Formula & Space group & Theory & Remark & Electron effective mass [m_0] \\
\hline
orthorhombic CsKTe$_{3}$ & Cmc2$_{1}$ & GGA-PBEsol & doubtful & 0.60 \\
triclinic Cs2H2S4Th & No. 2 & r²SCAN & doubtful & 0.86 \\
orthorhombic Rb$_{4}$I$_{3}$BrF$_{4}$ & Amm2 & r²SCAN & - & 0.96 \\
monoclinic Tl$_{4}$ZnHgSn$_{2}$S$_{8}$ & P2 & r²SCAN & - & 0.68 \\
PbSn2S2Se & Cmc21 & LDA & - & 0.34 \\
hexagonal ZnWN$_{2}$ & P6$_{3}$/mmc & GGA-PBEsol & doubtful: the gap is so narrow that the bands may be inverted & 0.44 \\
monoclinic Y$_{2}$TaNbN$_{4}$O$_{2}$ & Pm & HSE12+SOC & doubtful & 1.06 \\
ScInZnSe3 & Cmcm & optPBE-vdW & doubtful & 0.85 \\
monoclinic Ta$_{3}$NbN$_{4}$O$_{4}$ & Cm & mBJ & doubtful & 2.00 \\
tetragonal oxovanadium(V) phosphate (VPO$_{5}$) & P4/nmm & TASK & - & 2.68 \\
cubic CsKNaUCl$_{6}$ & F$\bar{4}$3m & GGA-PBEsol & doubtful & 0.91 \\
Cs2GeSeTe & P21/m & GGA-PBEsol & - & 0.30 \\